Calculated properties

DFT-HSE06 gives an O vacancy with added N near the interface of amorphous Al2O3 on bixbyite In2O3(001) (2.4 Å into the bixbyite In2O3 from interface 1) (remark: one site in one model; a metastable level; the defect moves or rebonds away from this site; includes a wider rearrangement of the stack; an unsure charge correction; this method missed its lab check) an ε(+4/+3) relative to the valence band maximum of bixbyite In2O3 of 2.18 eV.